| compound | space group | system | functional | remark | result |
|---|---|---|---|---|---|
| HfZrGe2O8 | I-4m2, No. 119 | - | PBE | - | harmonic mean of the directional hole effective masses 2.432 m_e |
| CsRbTeI6 | F-43m, No. 216 | [001] axis strained uniaxially by +3% | PBE | doubtful | harmonic mean of the directional hole effective masses 0.902 m_e |
| Mg3ZnO4 | Pm-3m, No. 221 | applied [001]–[110] shear of +2.25% | revPBE+U+D4 | doubtful | harmonic mean of the directional hole effective masses 1.006 m_e |
| delafossite InAgO2 | R-3m, No. 166 | - | MS2 | doubtful | harmonic mean of the directional hole effective masses 0.893 m_e |
| ScInN2 | C2/m, No. 12 | - | PBE | doubtful | harmonic mean of the directional hole effective masses 0.611 m_e |
| Sn2GeSiO8 | Pmmm, No. 47 | - | PBEsol | - | harmonic mean of the directional hole effective masses 1.643 m_e |
| SnGeSe2 | P21/m, No. 11 | - | LDA | - | harmonic mean of the directional hole effective masses 0.241 m_e |
| Cs2AgBiBr6 | Fm-3m, No. 225 | [111] axis strained uniaxially by -1.5% | GLLB-SC | - | harmonic mean of the directional hole effective masses 0.395 m_e |
| Cd5S3Se2 | R3m, No. 160 | under 2 GPa | PBEsol | - | harmonic mean of the directional hole effective masses 0.222 m_e |
| SiO2 | P6222, No. 180 | - | AM05 | doubtful | harmonic mean of the directional hole effective masses 2.563 m_e |
| CrO3 | Ama2 | +2% uniaxial strain along [100] | r²SCAN | doubtful | harmonic mean of the directional hole effective masses 2.147 m_e |
| W3MoSe8 | P-6m2 | +1% biaxial strain in the (0001) plane, other dimensions held | PBE+D3(BJ) | - | harmonic mean of the directional hole effective masses 0.845 m_e; ΔE vs. the undeformed cell 2.705 meV/atom; average in-plane stress (tensile positive) 2.251 GPa |
| HfSiO4 | P63mc | - | LDA | doubtful | harmonic mean of the directional hole effective masses 2.150 m_e |
| calcite-type GaBO3 | - | - | BLYP | doubtful | harmonic mean of the directional hole effective masses 1.422 m_e |
| Ti2SnO6 | C222, No. 21 | - | r²SCAN | doubtful | harmonic mean of the directional hole effective masses 2.748 m_e |
| Sr2HfSnO6 | P4/mmm, No. 123 | under 5 GPa | PBEsol | doubtful | harmonic mean of the directional hole effective masses 1.276 m_e |
| InGa2P3 | P3m1, No. 156 | biaxially strained by +0.5% in the (0001) plane | PBEsol | - | harmonic mean of the directional hole effective masses 0.189 m_e; ΔE vs. the undeformed cell 0.495 meV/atom; average in-plane stress (tensile positive) 0.822 GPa |
| Mg2Cd4Se3Te3 | P3m1 | - | r²SCAN | - | harmonic mean of the directional hole effective masses 0.338 m_e |
| RbPb2I5 | I4/mcm, No. 140 | - | PBEsol+D3 | - | harmonic mean of the directional hole effective masses 0.826 m_e |
| CsGeBr2I | Amm2 | - | PBE+D3 | - | harmonic mean of the directional hole effective masses 0.124 m_e |
| Zn4Ta2O9 | P-3c1, No. 165 | biaxially strained by -0.5% in the (0001) plane | LDA | - | harmonic mean of the directional hole effective masses 1.457 m_e; ΔE vs. the undeformed cell 0.623 meV/atom; average in-plane stress (tensile positive) -1.815 GPa |
| SnSi3C4 | P-43m, No. 215 | - | LDA | - | harmonic mean of the directional hole effective masses 0.609 m_e; polycrystalline shear modulus in the Voigt-Reuss-Hill approximation 153.1 GPa; isotropic Young's modulus in the Voigt–Reuss–Hill (VRH) scheme 367.7 GPa; elastic constant C11 345.5 GPa; elastic constant C12 135.0 GPa |
| Sc2InGaO6 | R3, No. 146 | biaxially strained by -2.25% in the (0001) plane | GLLB-SC | doubtful | harmonic mean of the directional hole effective masses 4.102 m_e |
| Ta3NbN4O4 | Cm | +3% biaxial strain in the (001) plane | r²SCAN | doubtful | harmonic mean of the directional hole effective masses 2.155 m_e; ΔE vs. the undeformed cell 33.51 meV/atom |